First-principles data

orthorhombic Ca$_3$Ga$_3$HfIr$_3$Ti$_2$ in Imm2, #44 / r2SCAN+SOC / alloy formation enthalpy from the F-43m parent compounds CaTiIrGa and CaHfIrGa: -0.659 meV per atom